Calculated properties

r²SCAN run on trigonal Hf₂Ir₉Nb (P3̄m1, No. 164) finished: volume = 15 Å3/atom
PBEsol run on rhombohedral Ag₂Al₉CuTi₃ (R3, No. 146) finished: volume = 17 Å3/atom
HSE06 run on orthorhombic CuNiPtRu (Imm2, No. 44) finished: volume = 13 Å3/atom
PBEsol run on rhombohedral MgSc₂Se (R3̄m, No. 166) finished: volume = 22 Å3/atom
PBEsol run on Y3Cu4Ga4 (Immm) finished: volume = 18 Å3/atom
EAM (force field) run on orthorhombic CuPd₂Pt (Cmcm, No. 63) finished: volume = 14 Å3/atom
PBEsol run on triclinic Al₂MgS₂Se₂ (P1, No. 1) finished: volume = 23 Å3/atom
EAM (force field) run on orthorhombic AuPt₃ (Pmmm, No. 47) finished: volume = 16 Å3/atom